First-principles data

gas-phase dissociation FeMe2⁺ → FeMe⁺ + CH3 | ωB97M-V//ωB97X-D3(BJ) (remark: not checked against measurements) | energy of dissociation at 0 K 1.79 eV
wurtzite ZnO, As-on-O substitution, charge +1, spin 1, about C1 symmetry, nucleus: O with 4 Zn at 1.92 to 1.99 Å, 3.31 Å from the atom with the most spin | r2SCAN on HSE06 geometries | electric quadrupole interaction constant eQV_zz/h of O-17 -1.05 MHz | integrated spin magnetization in the atom's Voronoi volume 0.052 electrons
CH2C(O)O* + O* → CHC(O)O* + OH* on Mo(110) | harmonic transition-state theory on rev-vdW-DF2 (remark: this method missed its lab check on barriers) | log₁₀(k_1/s⁻¹), forward step, per site with θ = 1 for each adsorbed reactant, T = 200 °C -2.9 | log₁₀(k_1/s⁻¹), forward step, per site with θ = 1 for each adsorbed reactant, T = 300 °C -0.1 | log₁₀(k_1/s⁻¹), forward step, per site with θ = 1 for each adsorbed reactant, T = 400 °C 1.8 | log10 of the backward rate constant in site⁻¹ s⁻¹ at 300 °C and unit coverages 8.8
conversion of [Si(OH)4] to [Si(C2H3O2)(OH)3] in water with uptake of C2H4O2 and release of H2O, ligand, in any protonation state: acetate | ωB97M-V/SMD//B3LYP-D4 with 12 explicit outer waters (remark: not checked against measurements, and ωB97M-V/SMD's mean absolute error on binding constants is 1.8 log units) | logarithm of the equilibrium constant (log_10 K) at 25 °C -2.9 | standard reaction Gibbs energy at 25 °C 16.4 kJ/mol
Ir deposition on an Ir(211) substrate by thermal ALD with sequential exposures to Ir(CH2CHCH2)(CO)3 and then N2H4, doses: 10 Pa for 2 s then 100 Pa for 10 s, with 5 s purges | a mean-field microkinetic model on RPBE//rev-vdW-DF2 (worse than guessing on published processes) (remark: this model missed its lab check; every site acts as a step edge in the model; the precursor already loosens a ligand as it lands; the model has no sink for the precursor's carbon, so any that stays limits growth; unlimited, CVD-like growth from an endless supply of gas, with solid C favoured) | net Ir GPC at 100 °C 3.8 atoms/nm²
gas-phase reaction Ru2Cl4(CO)6 → Ru2Cl4(CO)5 + CO | CCSD(T)//PBE0-D3(BJ) (remark: the same calculation in ωB97M-V missed its lab check) | reaction enthalpy at 298 K 39.6 kJ/mol
In-Ga-O in the amorphous phase (In:Ga at. ratio 1:2), H atom (neighbours Ga at 1.55 Å (which has 3 O); nearest O at 2.55 and 2.68 Å) at interstitial H (charge -1; as H on metal; nearest metals Ga at 1.5 Å, In at 3.0 Å, In at 3.0 Å, Ga at 3.1 Å and Ga at 3.2 Å) | DFT (r2SCAN) (remark: such values missed their lab check, which had only other elements; a learned potential made the glass; usually not the lowest form at this charge) | ²H quadrupole coupling constant C_Q 0.082 MHz | EFG asymmetry parameter η 0.03
In-Zn-O in the amorphous phase (In:Zn at. ratio 2:1), In atom (bonded to 5 O at 2.04 to 2.24 Å) (the lower in coupling of 2 such), non-defective cell, melt-quench realization 2 | HSE06 on r2SCAN geometries (remark: such values missed their lab check, which had only other elements; a learned potential made the glass) | C_Q(¹¹⁵In) 121 MHz
unsupported 5-cation-layer (111) slab cleaved from ferroelectric o-Hf0.5Zr0.5O2 (Pca21), polar axis c, Hf and Zr in alternate planes, at -3% biaxial strain, with 1 × (OH⁻ added on the positive face and H⁺ added on the negative face) per 43 Å² cell | r2SCAN+rVV10 (remark: not checked against measurements) | mean metal–OH distance for OH bonded to 2 metal atoms at the positive polar face 2.22 Å | average net Bader charge of 2-fold cation-coordinated OH at the positive polar surface -0.69 e
Pca2_1 ZrO2:(Al,Ce) with 6.25% Al and 3.12% Ce on the cation sublattice and 1.56% charge-compensating V_O on the O sublattice, 0 GPa, Zr29Al2CeO63 quasirandom supercell, single configuration | DFT (PBEsol) (remark: not checked against measurements) | B_H 195 GPa | shear modulus (Voigt–Reuss–Hill average) 88 GPa
α-cristobalite SiO2(101) with 4.9 single Si-OH groups per nm², reaction Hf-O-H* + HfCl4 → Hf-O-HfCl3* + HCl (next cycle's ligand exchange; following O-H* + HfCl4 → O-HfCl3* + HCl and then O-HfCl3* + H2O → O-HfCl2(OH)* + HCl and then O-HfCl2(OH)* + H2O → O-HfCl(OH)2* + HCl and then O-HfCl(OH)2* + H2O → O-Hf(OH)3* + HCl; the grafted Hf is bonded to one O and one OH of the surface), 1.63 nm² surface cell | ωB97M-V//r2SCAN+rVV10 (remark: r2SCAN+rVV10 missed its lab check on barriers; a lower path may exist) | E_a from the adsorbed state 1.39 eV | transition-state energy relative to the separated reactants -0.75 eV | reverse barrier from the adsorbed products 0.16 eV | E_a,overall incl. desorption (largest energy increase from any state to a later one) 1.39 eV
polar o-phase of Hf0.5Zr0.5O2 (space group Pca2_1) doped with V at 12.5% of cation sites and charge-balanced by vacancies on 3.12% of cation sites, 0 GPa, Zr14Hf13V4O64 quasirandom supercell, single configuration | DFT (PBEsol) (remark: not checked against measurements) | ⟨ε_∞⟩ 5.64